Computed values

With DFT (r2SCAN), we obtain for Cu1 Rh2 Sc4 (R3̄m, rhombohedral) a principal EFG component Vzz at the Cu site of -0.14 ×10²¹ V/m², an EFG asymmetry (Cu) of 0.00, a magnitude of CQ(Cu) of 0.736 MHz and a position of the highest-frequency peak in the copper NQR spectrum of 0.368 MHz.